DFT results

- Rb2EuGaSi4O12 (space group C2/c, No. 15): r2SCAN nearest-neighbour Si–O distance 1.60 Å, nearest-neighbour Ga–O distance 1.81 Å, nearest-neighbour Eu–O distance 2.25 Å, nearest-neighbour Rb–O distance 2.87 Å
- Hf2(AsO4)2(SO4) (space group Cc): r2SCAN nearest-neighbour S–O distance 1.47 Å, nearest-neighbour As–O distance 1.67 Å, nearest-neighbour Hf–O distance 2.00 Å
- Pb2SBr2 (space group Cmcm, No. 63): r²SCAN+rVV10 nearest-neighbour Pb–S distance 2.73 Å, nearest-neighbour Pb–Br distance 3.05 Å
- La3Ag2Zn2Si4 (space group Immm): r2SCAN Si–Si nearest-neighbor distance 2.38 Å, nearest-neighbour Zn–Si distance 2.39 Å, nearest-neighbour Ag–Si distance 2.61 Å, nearest-neighbour La–Zn distance 3.22 Å, nearest-neighbour La–Si distance 3.24 Å
- BaAg2SiTe2Se2 (space group C2, No. 5): r²SCAN+rVV10 nearest-neighbour Si–Se distance 2.28 Å, nearest-neighbour Si–Te distance 2.51 Å, nearest-neighbour Ag–Se distance 2.61 Å, nearest-neighbour Ba–Se distance 3.46 Å
- Mn2Pt4Cu3 (space group C2/m): r2SCAN Cu–Cu nearest-neighbor distance 2.59 Å, nearest-neighbour Pt–Cu distance 2.62 Å, nearest-neighbour Mn–Pt distance 2.67 Å
- CoNiPt (space group Imm2, No. 44): r2SCAN nearest-neighbour Co–Ni distance 2.55 Å, nearest-neighbour Ni–Pt distance 2.57 Å
- Na2NiCl2F2 (space group C2/m): r²SCAN+U nearest-neighbour Ni–F distance 1.95 Å, nearest-neighbour Na–F distance 2.23 Å, nearest-neighbour Ni–Cl distance 2.46 Å
- Rb3Mg2HgCl9 (space group P-3m1, No. 164): r²SCAN+rVV10 nearest-neighbour Mg–Cl distance 2.48 Å, nearest-neighbour Hg–Cl distance 2.63 Å, nearest-neighbour Rb–Cl distance 3.56 Å
- K2Er4Cu4S9 (space group C2/m, No. 12): r2SCAN nearest-neighbour Cu–S distance 2.32 Å, nearest-neighbour Er–S distance 2.65 Å, nearest-neighbour K–S distance 3.14 Å
- ZrFeCoSi2 (space group I-4m2, No. 119): r2SCAN nearest-neighbour Co–Si distance 2.22 Å, nearest-neighbour Fe–Si distance 2.22 Å, nearest-neighbour Zr–Si distance 2.93 Å
- ThTiPt4Al2 (space group R-3m, No. 166): r2SCAN nearest-neighbour Pt–Al distance 2.60 Å, nearest-neighbour Ti–Pt distance 2.60 Å, nearest-neighbour Th–Pt distance 3.06 Å
- Th2CoAu (space group P21/m): r2SCAN nearest-neighbour Th–Co distance 2.80 Å, Au–Au nearest-neighbor distance 2.97 Å
- orthorhombic zinc monoantimonide: r2SCAN nearest-neighbour Zn–Sb distance 2.66 Å, Zn–Zn nearest-neighbor distance 2.66 Å
- Ba4Ir (space group Cmmm, No. 65): r²SCAN+rVV10 nearest-neighbour Ba–Ir distance 2.94 Å
- Cs2CuCdCl6 (space group I4/mmm, No. 139): r²SCAN+rVV10 nearest-neighbour Cu–Cl distance 2.30 Å, nearest-neighbour Cd–Cl distance 2.46 Å, nearest-neighbour Cs–Cl distance 3.56 Å
- Ti8Rh7Al15 (space group Imm2, No. 44): r2SCAN nearest-neighbour Rh–Al distance 2.48 Å, nearest-neighbour Ti–Rh distance 2.54 Å, nearest-neighbour Ti–Al distance 2.58 Å
- Ba3Ag2Au (space group Cmmm, No. 65): r2SCAN nearest-neighbour Ba–Au distance 3.44 Å, nearest-neighbour Ba–Ag distance 3.48 Å
- Li3MnRuO6 (space group C2, No. 5): r²SCAN+U nearest-neighbour Mn–O distance 1.89 Å, nearest-neighbour Ru–O distance 1.95 Å, nearest-neighbour Li–O distance 1.98 Å
- WMo3Te6Se2 (space group P-6m2, No. 187): r²SCAN+rVV10 nearest-neighbour W–Se distance 2.57 Å, nearest-neighbour Mo–Te distance 2.71 Å
- Ti3Pd3Au2 (space group P4/mmm): r2SCAN nearest-neighbour Ti–Pd distance 2.66 Å, Pd–Pd nearest-neighbor distance 2.76 Å, nearest-neighbour Ti–Au distance 2.76 Å
- Sr3Ca4Mg (space group P4/mmm, No. 123): r2SCAN nearest-neighbour Ca–Mg distance 3.47 Å, nearest-neighbour Sr–Ca distance 4.11 Å
- CaAu3Si2 (space group C2/m, No. 12): r2SCAN Si–Si nearest-neighbor distance 2.32 Å, nearest-neighbour Au–Si distance 2.40 Å, nearest-neighbour Ca–Au distance 3.08 Å
- Tl2MoI6 (space group R-3): r²SCAN+U+rVV10 nearest-neighbour Mo–I distance 2.82 Å, nearest-neighbour Tl–I distance 3.34 Å
- Sc2O2IBr (space group C2/m): r²SCAN+rVV10 nearest-neighbour Sc–O distance 2.07 Å, nearest-neighbour Sc–Br distance 2.68 Å, nearest-neighbour Sc–I distance 3.22 Å
- Pu7SiCl12 (space group R-3, No. 148): r²SCAN+U nearest-neighbour Pu–Cl distance 2.84 Å, nearest-neighbour Pu–Si distance 2.86 Å
- In2HfSe3 (space group P2_1/m, No. 11): r²SCAN+rVV10 nearest-neighbour Hf–Se distance 2.61 Å, nearest-neighbour In–Se distance 2.87 Å
- Zr2CoAu (space group Amm2, No. 38): r2SCAN nearest-neighbour Zr–Co distance 2.65 Å, nearest-neighbour Co–Au distance 2.80 Å
- HfNb5 (space group Cmmm, No. 65): r2SCAN Nb–Nb nearest-neighbor distance 2.80 Å, nearest-neighbour Hf–Nb distance 2.93 Å
- Rb4LiCe3Te8 (space group R-3m): r²SCAN+rVV10 nearest-neighbour Ce–Te distance 3.11 Å, nearest-neighbour Li–Te distance 3.15 Å, nearest-neighbour Rb–Te distance 3.61 Å
- Pd4AuIn (space group C2/m): r2SCAN nearest-neighbour Pd–Au distance 2.81 Å, nearest-neighbour Pd–In distance 2.81 Å, Pd–Pd nearest-neighbor distance 2.81 Å
- V3MoRh6 (space group P2_1/m, No. 11): r2SCAN nearest-neighbour V–Rh distance 2.59 Å, Rh–Rh nearest-neighbor distance 2.64 Å, nearest-neighbour V–Mo distance 2.66 Å